First-principles data

1. Ba3WO6 (R-3, rhombohedral): PBEsol bulk modulus B0 89 GPa
2. Ti4CdCu (Pmmn, orthorhombic): PET-OMat-S (machine-learned potential) bulk modulus B0 107 GPa